DFT results

[r2SCAN on HSE06 geometries] 4H-SiC (space group P6₃mc), defect pair of a scandium dopant on a silicon site and a vanadium dopant on a silicon site, 4H polytype, charge -1, spin 1/2, on the quasi-cubic site of Si and the quasi-cubic site of Si, about C1 symmetry, nucleus: Si with 4 C at 1.86 to 1.89 Å, 3.07 Å from the atom with the most spin, mean of 2 alike: spin-up minus spin-down electron count in the atom's Voronoi cell = 0.010 electrons
[DD-PBE0 on HSE06 geometries] m-HfO₂, mercury dopant on a hafnium site (HgHf), charge -1, spin 1/2, about C1 symmetry, nucleus: Hg with 6 O at 2.12 to 2.40 Å, part of the defect, 2.21 Å from the atom with the most spin: spin-up minus spin-down electron count in the atom's Voronoi cell = 0.196 electrons